First-principles data

compound	case	functional	remark	reaction energy (negative = exothermic) [eV]
near-interface Ga dangling bond backed by three N, SiO₂ on the polar faces of Al₀.₂₅Ga₀.₇₅N	0.6 Å into the Al0.25Ga0.75N from interface 1, the metal face, (0001), of Al0.25Ga0.75N against SiO2, total charge 0, reaction: among the atoms of Ga-H + HF, a step that breaks Ga-H and O-H and forms Al-F, Ga-O, Ga-O and H-H	RPBE	one path at one site in one model; may include a change elsewhere in the stack; not checked against measurements	0.34
a C dangling bond (backed by three Si) near the interface of SiO2 on the polar faces of 4H-SiC	0.8 Å into the 4H-SiC from interface 2, the C face, (000-1), of 4H-SiC against SiO2, total charge 0, reaction: C-F → bare C + F in a nearby bond	HISS	one path at one site in one model; the products have a lower arrangement; not checked against measurements	4.59
an O vacancy near the interface of HfSiO4 on Si(001)	0.9 Å into the amorphous HfSiO4 from interface 1, the upper (001) face of Si against HfSiO4, total charge +1, reaction: among the atoms of Si-H-Si, a step that breaks Si-H and forms Si-Si, O-Hf and O-H	HSE06	one path at one site in one model; not checked against measurements	-0.19
near-interface Ga dangling bond backed by three N, SiO₂ on the polar faces of GaN	0.7 Å into the GaN from interface 1, the Ga face, (0001), of GaN against SiO2, total charge 0, reaction: among the atoms of Ga-H + HCl, a step that breaks Ga-H and O-H and forms Ga-Cl and H-H	r2SCAN	one path at one site in one model; not checked against measurements	-0.14
a Ge dangling bond (backed by two Si and one Ge) near the interface of SiO2 on relaxed Si0.75Ge0.25(001)	0.9 Å into the Si0.75Ge0.25 from interface 1, total charge 0, reaction: Ge• + HCl → Ge-Cl + H	HISS	one path at one site in one model; the released atom ends up bonded, not free; an end point may not be fully relaxed; the path dips below its start; the path dips below its end; the products have a lower arrangement; not checked against measurements	-0.28
regular Al-O bond in the near-interface region of Al₂O₃ on the As-terminated (001) surface of In₀.₅Ga₀.₅As	1.0 Å into the amorphous Al2O3 from interface 1, the upper As-terminated (001) face of In0.5Ga0.5As against Al2O3, total charge 0, reaction: Al-O + HCl → Al-Cl + H-O	HSE06	one path at one site in one model; the bonds that change differ from those named; an end point may not be fully relaxed; the path dips below its start; not checked against measurements	-0.52
a Ge dangling bond (backed by two Si and one Ge) near the interface of SiO2 on relaxed Si0.5Ge0.5(001)	1.4 Å into the Si0.5Ge0.5 from interface 1, total charge 0, reaction: Ge• + H2O → Ge-OH + H	r2SCAN+rVV10	one path at one site in one model; the released atom ends up bonded, not free; not checked against measurements	0.73